DFT results

Task: estimate the MACE-MPA-0 (machine-learned potential) result for layered perovskite Sr2MoO4 (space group #139).
Answer: volume per atom 14.8 Å³/atom

Q: What does GLLB-SC give for tetragonal BeCN2 (space group #122) (+1.5% (001) biaxial strain) (remark: doubtful: the differences between the cells may be largely numerical noise or rounding)?
A: The mh* (harmonic average over directions) is 1.803 m₀.

Task: estimate the r2SCAN meta-GGA result for CoTiCl6 (space group R-3) (on the lattice of MnTiCl6).
Answer: magnetic moment per atom 0.38 μB per atom

Q: What does SevenNet-l3i5 (machine-learned potential) give for GaHfZr2N4 (space group P2/m)?
A: The volume per atom is 11.8 Å³/atom.